Formula & Functional & Remark & Result \\
\hline
P63/mmc Ru(0001) on P42/m La2Pd2O5(110) & r2SCAN+rVV10 with HSE06 band edges & this method failed a lab check: a barrier's change between two metals on one substrate & electron barrier 0.81 eV; hole barrier 2.05 eV \\
Lu5Si3 on Si(001), with segregated Ag & r2SCAN with HSE06 band edges & this method failed its lab check & electron barrier 0.26 eV; hole barrier 0.86 eV \\
rhombohedral MnTiO$_{3}$ (01-12)/orthorhombic FeP$_{2}$ (001) & r2SCAN+rVV10 & - & work of separation 1.89 J/m²; shortest distance across 1.71 Å; interface dipole -1.03 eV \\
cubic RbHgF$_{3}$ (110)/cubic AlAs (110) & r2SCAN+rVV10 & - & work of separation 2.08 J/m²; shortest distance across 1.69 Å; interface dipole 0.36 eV \\
tetragonal BaSe$_{3}$ (001)/cubic CsH (100) & r2SCAN+rVV10 & - & work of separation 0.58 J/m²; shortest distance across 1.48 Å; interface dipole 2.16 eV \\
Zr-terminated CaZrO$_{3}$ (010) (orthorhombic perovskite structure)–W (110) interface & r2SCAN+rVV10 with HSE06 band edges & - & electron barrier 1.94 eV \\
monolayer GeSe on Ru(11-20) & r2SCAN+rVV10 with HSE06 band edges & the sheet didn't stay whole; this method failed a lab check: a barrier's change between two contacts, against spectra & electron barrier 0.873 eV; hole barrier 0.997 eV \\
Nb3Ir on 3C-SiC(001) & r²SCAN & - & interface energy 2.21 J/m² \\